Computed values

Rb4AuICl2 [P2/m], S substituting for Cl (site 2 of 2), 1 in 8
functional: N12
remark: doubtful: it includes the strain energy of another functional's geometry
substitutional energy: 3.41 eV